DFT results

Task: estimate the r2SCAN result for Ca<sub>3</sub>ScIn<sub>12</sub> (P4/mmm).
Answer: mean atomic volume 24.8 Å³ per atom

Task: estimate the r²SCAN+rVV10 result for TmLuS<sub>2</sub>Br<sub>2</sub> (Pmm2).
Answer: mean atomic volume 27.7 Å³ per atom

Task: estimate the r2SCAN result for TlAlIrO6 (P-31c).
Answer: mean atomic volume 11.5 Å³ per atom

Task: estimate the r2SCAN result for Pb3CdF8 (Pm-3m).
Answer: mean atomic volume 16.1 Å³ per atom

Task: estimate the r2SCAN result for Hf<sub>4</sub>AuSnN<sub>2</sub> (P-6m2).
Answer: mean atomic volume 16.2 Å³ per atom

Task: estimate the r2SCAN result for Mn<sub>4</sub>Fe<sub>2</sub>Ga<sub>3</sub> (P-3m1).
Answer: mean atomic volume 13.6 Å³ per atom

Q: What does r2SCAN give for HfRuSi (Ima2)?
A: The mean atomic volume is 15.5 Å³ per atom.

Q: What does r2SCAN give for CsBaPO<sub>4</sub> (Pnma)?
A: The mean atomic volume is 17.4 Å³ per atom.

Q: What does r2SCAN give for La2Ni3RhSi4 (P-4m2)?
A: The mean atomic volume is 16.4 Å³ per atom.

Task: estimate the r2SCAN result for LaMg<sub>2</sub>Al (F-43m).
Answer: mean atomic volume 24.3 Å³ per atom

Q: What does r2SCAN give for Y<sub>8</sub>Ge<sub>5</sub>As (I-4)?
A: The mean atomic volume is 24.5 Å³ per atom.

Task: estimate the r2SCAN result for La<sub>3</sub>Pd<sub>5</sub>Si (Imma).
Answer: mean atomic volume 21.1 Å³ per atom

Task: estimate the r2SCAN result for YZrIr<sub>2</sub>Ga<sub>4</sub> (Amm2).
Answer: mean atomic volume 17.4 Å³ per atom

Q: What does r²SCAN+rVV10 give for Cs<sub>2</sub>NbAtBr<sub>5</sub> (Fmm2)?
A: The mean atomic volume is 36.4 Å³ per atom.

Q: What does r²SCAN+U give for Ba<sub>2</sub>YCr<sub>3</sub>O<sub>8</sub> (P4/mmm)?
A: The mean atomic volume is 12.6 Å³ per atom.

Q: What does r2SCAN give for Y4AuC2Bi (P-6m2)?
A: The mean atomic volume is 21.8 Å³ per atom.

Q: What does r2SCAN give for Mn4As3 (C2/m)?
A: The mean atomic volume is 17.1 Å³ per atom.

Task: estimate the r2SCAN result for KFeTiS<sub>3</sub> (Cmcm).
Answer: mean atomic volume 20.5 Å³ per atom

Q: What does r2SCAN give for RuRh<sub>2</sub>Al<sub>8</sub> (Immm)?
A: The mean atomic volume is 14.7 Å³ per atom.

Task: estimate the r²SCAN+U+rVV10 result for Cs<sub>2</sub>Mn<sub>3</sub>I<sub>8</sub> (C2/m).
Answer: mean atomic volume 43.1 Å³ per atom

Q: What does r2SCAN give for BaPd<sub>5</sub>Al<sub>2</sub> (Immm)?
A: The mean atomic volume is 18.5 Å³ per atom.

Task: estimate the r2SCAN result for Y2Ru2Sn (Immm).
Answer: mean atomic volume 21.5 Å³ per atom

Task: estimate the r2SCAN result for Mg<sub>2</sub>HgCdS<sub>4</sub> (I-42m).
Answer: mean atomic volume 24.1 Å³ per atom

Q: What does r2SCAN give for Ba<sub>4</sub>Au<sub>3</sub>Ge (Pmm2)?
A: The mean atomic volume is 33.7 Å³ per atom.

Task: estimate the r2SCAN result for BaAgSi (Immm).
Answer: mean atomic volume 28.1 Å³ per atom

Q: What does r²SCAN+rVV10 give for MnSAt (Pmmn)?
A: The mean atomic volume is 27.0 Å³ per atom.

Q: What does r2SCAN give for Pt<sub>3</sub>Al (P4/mbm)?
A: The mean atomic volume is 14.8 Å³ per atom.

Task: estimate the r2SCAN result for CaZr<sub>4</sub>Pd<sub>5</sub> (P4/mmm).
Answer: mean atomic volume 19.5 Å³ per atom

Q: What does r²SCAN+rVV10 give for Ag5UCl12 (P-1)?
A: The mean atomic volume is 24.8 Å³ per atom.

Q: What does r2SCAN give for IrP<sub>2</sub> (P2<sub>1</sub>/c)?
A: The mean atomic volume is 15.3 Å³ per atom.

Q: What does r2SCAN give for LaAlF<sub>6</sub> (R-3m)?
A: The mean atomic volume is 11.5 Å³ per atom.

Task: estimate the r2SCAN result for TiTaCrMn (F-43m).
Answer: mean atomic volume 14.2 Å³ per atom